Simulation summary

Au₄Cu (space group No. 139), (101) facet, film thickness 11.3 Å by EAM (force field) => surface energy 1.25 J/m² [measured: Cu0.2Au0.8 (alloy): mean surface energy 1.14 J/m² (1123 K)]
KAuCdS2 (space group P2/c), (010) surface, 16.0 Å film by HISS => calculated band gap 3.41 eV
Ba₂Se₃ (space group No. 2), (010) facet, film thickness 19.6 Å by HISS => calculated smallest direct gap 2.770 eV
Rb₂PdH₄ (space group No. 136) by SevenNet-l3i5 (machine-learned potential) => formation energy -0.27 eV per atom
Ga₄AlPSb₄ (space group No. 44) by PBEsol => formation energy -0.15 eV per atom
MgLa₂Ga₂ (space group No. 127) by PBEsol => density of states within about 0.4 eV of the Fermi level 1.078 states/eV per atom
BaAl2Ti2O8 (space group P-3) by DD-RSH-CAM => calculated widest gap near the Fermi level 8.719 eV, calculated gap between filled and empty levels 8.719 eV
K₂LiSb (space group No. 63), substitutional Na on the Li site, sublattice concentration 1/8 by HSE06 => substitution energy 0.46 eV
MnCrFe₄Pt₂Pd₄ (space group No. 2) by r2SCAN (remark: doubtful: it includes the strain energy of another functional's geometry) => formation energy -0.19 eV per atom
GaAl₅P₆ (space group No. 157), neutral Ga-on-Al antisite defect (site 1 of 2), 36-atom supercell by r2SCAN => mean outward shift of the defect site's first shell of neighbours 0.000 Å, largest shift of a host atom 0.005 Å
TiV₄Cr (space group No. 12), (010) facet, film thickness 8.3 Å by r2SCAN => surface energy 2.43 J/m²
BaCu₂P₂ (space group No. 129), (100) facet, film thickness 8.5 Å by EV93 => work function 3.41 eV